DFT results

DD-PBE0 on HSE06 geometries gives the complex formed by a substitutional tin impurity and an iron interstitial in diamond cubic Si [Fd-3m] (net charge +1, spin state S = 3/2, defect symmetry ~C2v) a total spin population on the Fe atoms of 2.53 electrons, a total spin population on the Si atoms of 0.41 electrons and a total spin population on the Sn atoms of 0.06 electrons.